Calculated properties

compound; symmetry; system; functional; work function [eV]
(110) orthorhombic VZrP surface; Pnma, No. 62; -; r²SCAN; 3.6
(110) perovskite NiCaH3 surface; -; ISPIN = 1; r2SCAN+rVV10; 3.5
(100) tetragonal AlPtCaSi2 surface; I4mm, No. 107; -; r²SCAN; 4.1
BaLuPt2; Pmmn; (001) surface; r²SCAN; 1.6